{"compound": "LiAgHfCl6", "space_group": "P-31c, No. 163", "method": "r2SCAN shifted to the HSE06 gap", "refractive index at long wavelengths": 1.88, "electronic permittivity": 3.54, "refractive index at 589 nm": 1.93, "birefringence at long wavelengths": 0.005, "birefringence at 589 nm": 0.009, "Abbe number": 28}
{"compound": "LiTl(BF4)2", "space_group": "R-3, No. 148", "method": "r2SCAN shifted to the HSE06 gap with spin–orbit coupling", "refractive index at long wavelengths": 1.49, "electronic permittivity": 2.22, "refractive index at 589 nm": 1.50, "birefringence at long wavelengths": 0.005, "birefringence at 589 nm": 0.005, "Abbe number": 54}
{"compound": "Ba3SiI2", "space_group": "Fddd, No. 70", "method": "r2SCAN+rVV10 shifted to the HSE06 gap", "refractive index at long wavelengths": 2.95, "electronic permittivity": 8.68, "refractive index at 589 nm": 2.46, "birefringence at long wavelengths": 0.075, "birefringence at 589 nm": 0.274, "onset of direct absorption at 1 per μm [eV]": 0.71}
{"compound": "La2S3", "space_group": "P2_1/m, No. 11", "method": "r2SCAN+rVV10 shifted to the HSE06 gap", "refractive index at long wavelengths": 2.45, "electronic permittivity": 6.02, "refractive index at 589 nm": 2.62, "birefringence at long wavelengths": 0.031, "birefringence at 589 nm": 0.035, "onset of direct absorption at 1 per μm [eV]": 2.77, "measured": "La2S3 (phase not stated): refractive index 2.85 (at 589 nm); La2S3 (γ, Th3P4-defect structure, I-43d): electronic permittivity 7"}
{"compound": "NiSnF4", "space_group": "C2/c, No. 15", "method": "r2SCAN+U shifted to the HSE06 gap", "refractive index at long wavelengths": 1.67, "electronic permittivity": 2.79, "refractive index at 589 nm": 1.70, "birefringence at long wavelengths": 0.022, "birefringence at 589 nm": 0.026, "Abbe number": 29}
{"compound": "FeHfF6", "space_group": "P-1", "method": "r2SCAN+U shifted to the HSE06 gap", "refractive index at long wavelengths": 1.48, "electronic permittivity": 2.19, "refractive index at 589 nm": 1.49, "birefringence at long wavelengths": 0.011, "birefringence at 589 nm": 0.013, "Abbe number": 67}
{"compound": "Ca2Mg(BO3)2", "space_group": "R-3m, No. 166", "method": "r2SCAN shifted to the HSE06 gap", "refractive index at long wavelengths": 1.72, "electronic permittivity": 2.96, "refractive index at 589 nm": 1.74, "birefringence at long wavelengths": 0.081, "birefringence at 589 nm": 0.085, "Abbe number": 58}
{"compound": "CrSi4O10", "space_group": "P-1", "method": "r2SCAN+U shifted to the HSE06 gap", "refractive index at long wavelengths": 1.56, "electronic permittivity": 2.43, "refractive index at 589 nm": 1.58, "birefringence at long wavelengths": 0.042, "birefringence at 589 nm": 0.048, "Abbe number": 35}
{"compound": "Na3Ac2(BO3)3", "space_group": "Amm2, No. 38", "method": "r2SCAN shifted to the HSE06 gap", "refractive index at long wavelengths": 1.68, "electronic permittivity": 2.82, "refractive index at 589 nm": 1.70, "birefringence at long wavelengths": 0.014, "birefringence at 589 nm": 0.014, "Abbe number": 59}
{"compound": "KCuRhF6", "space_group": "Imma, No. 74", "method": "r2SCAN shifted to the HSE06 gap", "refractive index at long wavelengths": 1.59, "electronic permittivity": 2.54, "refractive index at 589 nm": 1.62, "birefringence at long wavelengths": 0.028, "birefringence at 589 nm": 0.027, "Abbe number": 25}
{"compound": "Zn2Ta2O7", "space_group": "C2/m", "method": "r2SCAN shifted to the HSE06 gap", "refractive index at long wavelengths": 1.93, "electronic permittivity": 3.72, "refractive index at 589 nm": 1.96, "birefringence at long wavelengths": 0.084, "birefringence at 589 nm": 0.089, "Abbe number": 38}
{"compound": "RbPuTiCl6", "space_group": "C2/c, No. 15", "method": "r2SCAN+U+rVV10 shifted to the HSE06 gap", "refractive index at long wavelengths": 1.80, "electronic permittivity": 3.22, "refractive index at 589 nm": 1.44, "birefringence at long wavelengths": 0.250, "birefringence at 589 nm": 0.726, "onset of direct absorption at 1 per μm [eV]": 1.66}
{"compound": "La6Al2SiS14", "space_group": "P3", "method": "r2SCAN shifted to the HSE06 gap", "refractive index at long wavelengths": 2.46, "electronic permittivity": 6.08, "refractive index at 589 nm": 2.60, "birefringence at long wavelengths": 0.048, "birefringence at 589 nm": 0.056, "Abbe number": 14}
{"compound": "BaSm2Ti3O10", "space_group": "Cmcm, No. 63", "method": "r2SCAN shifted to the HSE06 gap", "refractive index at long wavelengths": 2.14, "electronic permittivity": 4.59, "refractive index at 589 nm": 2.20, "birefringence at long wavelengths": 0.041, "birefringence at 589 nm": 0.041, "Abbe number": 26}
{"compound": "Rb2PtCl4", "space_group": "P4/mmm, No. 123", "method": "r2SCAN+rVV10 shifted to the HSE06 gap", "refractive index at long wavelengths": 1.71, "electronic permittivity": 2.92, "refractive index at 589 nm": 1.74, "birefringence at long wavelengths": 0.140, "birefringence at 589 nm": 0.153, "Abbe number": 35}
{"compound": "KBiSn2Br8", "space_group": "P2/m, No. 10", "method": "r2SCAN shifted to the HSE06 gap with spin–orbit coupling", "refractive index at long wavelengths": 2.30, "electronic permittivity": 5.28, "refractive index at 589 nm": 2.87, "birefringence at long wavelengths": 0.161, "birefringence at 589 nm": 0.644, "onset of direct absorption at 1 per μm [eV]": 1.95}
{"compound": "Cs2Pt(SeO3)2", "space_group": "C2/m, No. 12", "method": "r2SCAN shifted to the HSE06 gap", "refractive index at long wavelengths": 1.81, "electronic permittivity": 3.29, "refractive index at 589 nm": 1.86, "birefringence at long wavelengths": 0.160, "birefringence at 589 nm": 0.187, "Abbe number": 26}
{"compound": "CsRb2Au3", "space_group": "P4/mmm, No. 123", "method": "r2SCAN shifted to the HSE06 gap with spin–orbit coupling", "refractive index at long wavelengths": 2.55, "electronic permittivity": 6.51, "refractive index at 589 nm": 3.22, "birefringence at long wavelengths": 0.026, "birefringence at 589 nm": 0.030, "onset of direct absorption at 1 per μm [eV]": 1.52}
{"compound": "NaUBrCl4", "space_group": "C2/m, No. 12", "method": "r2SCAN+U shifted to the HSE06 gap", "refractive index at long wavelengths": 1.64, "electronic permittivity": 2.70, "refractive index at 589 nm": 1.68, "birefringence at long wavelengths": 0.058, "birefringence at 589 nm": 0.069, "Abbe number": 28}
{"compound": "C13H12N4O", "space_group": "P2_1, No. 4", "method": "r2SCAN+rVV10 shifted to the HSE06 gap", "refractive index at long wavelengths": 1.77, "electronic permittivity": 3.13, "refractive index at 589 nm": 1.81, "birefringence at long wavelengths": 0.195, "birefringence at 589 nm": 0.214, "Abbe number": 23}
{"compound": "Rb2MoO3(SeO3)", "space_group": "Pnma, No. 62", "method": "r2SCAN shifted to the HSE06 gap", "refractive index at long wavelengths": 1.85, "electronic permittivity": 3.44, "refractive index at 589 nm": 1.90, "birefringence at long wavelengths": 0.061, "birefringence at 589 nm": 0.068, "Abbe number": 27}
{"compound": "Cd4Te3S", "space_group": "Pmn21", "method": "r2SCAN+rVV10 shifted to the HSE06 gap", "refractive index at long wavelengths": 2.59, "electronic permittivity": 6.69, "refractive index at 589 nm": 2.86, "birefringence at long wavelengths": 0.021, "birefringence at 589 nm": 0.081, "onset of direct absorption at 1 per μm [eV]": 1.72}
{"compound": "In2S3", "space_group": "P2_1/m, No. 11", "method": "r2SCAN shifted to the HSE06 gap", "refractive index at long wavelengths": 2.41, "electronic permittivity": 5.82, "refractive index at 589 nm": 2.58, "birefringence at long wavelengths": 0.135, "birefringence at 589 nm": 0.170, "onset of direct absorption at 1 per μm [eV]": 2.58, "measured": "In2S3 (β, I41/amd): electronic permittivity 6.5 (300 K, n-type); In2S3 (γ, P-3m1): refractive index 3.06 (300 K, As-doped)"}
{"compound": "C8H3Cl2FN2", "space_group": "P2_1/c, No. 14", "method": "r2SCAN+rVV10 shifted to the HSE06 gap", "refractive index at long wavelengths": 1.90, "electronic permittivity": 3.62, "refractive index at 589 nm": 1.98, "birefringence at long wavelengths": 0.477, "birefringence at 589 nm": 0.555, "Abbe number": 15}